Computed values

Li5AgCl6 (No. 12), +1% isotropic strain within the (010) plane by PET-OMAD-S+D3(BJ) (machine-learned potential) -> strain energy 0.787 meV atom⁻¹, average in-plane stress (tensile positive) 0.782 GPa
potassium tellurate(IV) (No. 147), -1.5% isotropic strain within the (0001) plane by PET-OMat-S+D3(BJ) (machine-learned potential) -> strain energy 2.107 meV atom⁻¹, average in-plane stress (tensile positive) -1.146 GPa
ordered InP0.5As0.5 (No. 115), +1% axial strain in the [001] direction by DFT-PBEsol -> strain energy 0.388 meV atom⁻¹, longitudinal stress in uniaxial tension (+) or compression (−) 0.513 GPa
In5Ga3Se5S3 (Pm), +2% biaxial strain in the (001) plane by PBE+D3 -> strain energy 5.536 meV atom⁻¹, average in-plane stress (tensile positive) 1.554 GPa
ordered Hf0.5Zr0.5Si0.5Ge0.5O4 (No. 82), sheared by +3.38% between the [110] and [001] axes by DFT-PBE -> strain energy 2.531 meV atom⁻¹, τ 2.286 GPa
M'-yttrium orthotantalate, +0.5% axial strain in the [010] direction by PET-OMAD-S (machine-learned potential) -> strain energy 0.137 meV atom⁻¹, longitudinal stress in uniaxial tension (+) or compression (−) 0.705 GPa
MgCdTe2 (R3m), -3% biaxial strain in the (0001) plane, other dimensions held by PET-OMat-S (machine-learned potential) -> strain energy 16.96 meV atom⁻¹, average in-plane stress (tensile positive) -2.740 GPa
Cd5HgSe6 (No. 8), -1.2% axial strain in the [100] direction by SevenNet-l3i5+D3(BJ) (machine-learned potential) -> strain energy 0.459 meV atom⁻¹, longitudinal stress in uniaxial tension (+) or compression (−) -0.421 GPa
Sb2Se2Te, 2D sheet, +2.25% in-plane uniaxial strain perpendicular to the shortest lattice vector by PET-MAD-S 1.6 (machine-learned potential) -> strain energy 2.521 meV atom⁻¹, σ2D (uniaxial, tensile positive) 1.176 N/m
carbon, 2D sheet, biaxial strain ε∥ = +1.5% by DFT (LDA) -> strain energy 15.19 meV atom⁻¹, average in-plane stress (tensile positive) 6.041 N/m
TiSiO4 (Cmmm), -1.5% biaxial strain in the (001) plane by PET-MAD-S 1.6+D3(BJ) (machine-learned potential) -> strain energy 6.130 meV atom⁻¹, average in-plane stress (tensile positive) -7.511 GPa
alpha-hexaboron monoxide, +1.6% axial strain in the [1-100] direction by PBEsol+D3(BJ) -> strain energy 3.016 meV atom⁻¹, longitudinal stress in uniaxial tension (+) or compression (−) 8.848 GPa